TiCpCl adsorbed on Al-terminated γ-TiAl(110)
functional: r2SCAN+rVV10//rev-vdW-DF2
remark: the same calculation in rev-vdW-DF2 missed its lab check; the energy of spin polarization is rev-vdW-DF2's; the slab's lower magnetic state isn't used
E_form using solid Ti and CH4, HCl and H2 gases as references: 2.67 eV